formula & case & functional & remark & result \\
\hline
hydroxylated α-cristobalite SiO$_2$(101) (single silanols, 4.9 OH/nm²) & band of the Si-O stretch of OH bonded to Si (mixed with the bend of OH bonded to Si; motion of the slab's own bonds; 6 modes per cell) at the reacting site after the step O-SiMe3* + [AlMe2(OiPr)]2 → O-Al2Me3(OiPr)2* + SiMe4 (earlier: SiMe3(NMe2) binds at O-H and loses NMe2 as HNMe2), supercell cross-section 1.6 nm² & r²SCAN+rVV10 & the product may have lower forms & mean length of the stretching bonds 1.627 Å; Cartesian force constant between the bond's two atoms (along the bond) 26.7 eV/Å²; share of the named motion in the band 45 % \\
β-Si$_3$N$_4$(0001) (OH: 6.0 nm⁻², NH: 6.0 nm⁻²) & band of the symmetric C-H stretch of CH3 bonded to Si (3 modes per cell) at the reacting site after the step O-H* + SiMe3(NMe2) → O-SiMe3* + HNMe2, supercell cross-section 1.5 nm² & r²SCAN+rVV10 & the product may have lower forms & mean length of the stretching bonds 1.095 Å; Cartesian force constant between the bond's two atoms (along the bond) 29.9 eV/Å² \\